Simulation summary

Crystal, Symmetry, System, Theory, Remark, Result
Ni2Mn3O8, "C2/m, No. 12", O_{i} defect, r²SCAN+U, -, binding energy of one added O atom -2.04 eV; volume that one added O atom takes up 9.2 Å³; change of the cell's net moment with one O atom added 0.00 μB; size of the change of volume on adding one O atom 9.23 Å³
Mg4Sb2O9, P-3c1, -, DD-r²SCANH with spin-orbit coupling, -, excess of the least direct gap over the band gap by DD-r2SCANH 0.00 eV
BaCdBi2, "I4/mmm, No. 139", -, r²SCAN+rVV10, -, volume 33 Å³/atom
Al2CS, "I-42d, No. 122", -, r²SCAN+rVV10, -, formation energy -0.7 eV/atom
CaPbCl4, "C2/m, No. 12", -, r²SCAN+rVV10, -, bulk modulus 18 GPa
Sr2SnO4, "Cmce, No. 64", H_{i} defect, "the study of a defect (r²SCAN, against HSE06's band edges)", -, "defect's formation energy in mid-gap, under the growth that favours it 0.47 eV"
CsHoCdTe3, "Cmcm, No. 63", (010) surface, r²SCAN+rVV10, 4f levels left out, semilocal electron affinity 0.99 eV; semilocal ionisation energy 2.82 eV
L12 HoAl3, -, (111) surface, DFT-r2SCAN, "on (111), next to Al and Ho", energy of H2O's fragments side by side in r2SCAN -1.94 eV
CdThMo3O12, "P63/m, No. 176", -, DFT-HSE06, -, computed band gap 5.2 eV
Cu12VAs3S16, "R3c, No. 161", (11-20) surface, DFT-r2SCAN, -, surface energy 0.5 J/m2
VSiO3, "C2/c, No. 15", face: (1 0 1), "a learned potential, on slabs that it relaxed and DFT didn't", -, "mean surface energy of the equilibrium shape, from slabs that a learned potential relaxed and DFT didn't 1.52 J/m²; share of the equilibrium shape on its main form of face, from slabs that a learned potential relaxed and DFT didn't 33 %; flatness of the equilibrium shape, from slabs that a learned potential relaxed and DFT didn't 1.11; elongation of the equilibrium shape, from slabs that a learned potential relaxed and DFT didn't 1.212; sphericity of the equilibrium shape, from slabs that a learned potential relaxed and DFT didn't 0.91; share of the equilibrium shape on {101}, from slabs that a learned potential relaxed and DFT didn't 11 %"
CaRu2As2, I4/mmm, -, DFT-r2SCAN, -, volume 18 Å³/atom
Fe2Ni, "Cmcm, No. 63", (001) surface, DFT-r2SCAN, -, work function 4.5 eV
Mn2SnCl6, "P-31m, No. 162", -, r²SCAN+U+rVV10, -, largest atomic moment 4.49 μB; magnetisation 0.00 T; lead of parallel spins over the best other order -2 meV per magnetic atom
TiTaC, "C2/m, No. 12", -, DFT-r2SCAN, -, net magnetic moment 0.0 μB/atom
Cd4ZnS5, I-4, -, DFT-r2SCAN, -, formation energy -0.8 eV/atom